r2SCAN+rVV10 run on triclinic manganese vanadium sulfide (Mn2VS4) (space group P-1, No. 2) finished: average volume per atom = 17.1 A^3/atom
r2SCAN run on CaNi (space group R-3m) finished: E_form = -0.11 eV/atom
r2SCAN run on monoclinic palladium silicide (PdSi6) (space group C2/m, No. 12) finished: density ρ = 3.47 g/cc, ΔE vs. competing phases = 56 meV per atom, cohesive energy (E_coh) = 4.68 eV/atom, N(E_F) = 0.12 per eV per atom
r2SCAN run on monoclinic copper zinc oxide (Cu4ZnO3) (space group C2, No. 5) finished: average volume per atom = 11.2 A^3/atom
r2SCAN run on CsCl-type GdAl (space group Pm-3m) finished: E_form = -0.40 eV/atom
r2SCANh run on tetragonal NaBaZnInO4 (space group I-4, No. 82) finished: E_form = -1.95 eV/atom
HSE06 run on monoclinic Mo5O14F2 (space group Cm, No. 8) finished: theoretical direct gap E_g^dir = 3.82 eV
r2SCAN+rVV10 run on Zr2SiSe6 (space group P21/c) finished: theoretical direct gap E_g^dir = 0.65 eV